First-principles data

At the WC level, Au3Sn6BiSb2 (C2/m) shows a density of states N(E) averaged over approximately E_F ± 0.4 eV of 0.472 states/eV per atom.